formula; system; theory; remark; LTC at 300 K with the defect modelled solely by its mass difference ΔM [W m-1 K-1]; κL (300 K, defect IFC perturbation only) [W m-1 K-1]
4H-SiC; lead substituting for carbon (PbC), 4H, C(h) site, neutral defects at 1×10²⁰ cm⁻³, directionally averaged; r2SCAN + T-matrix and Boltzmann transport; this method missed its lab check; 129; 269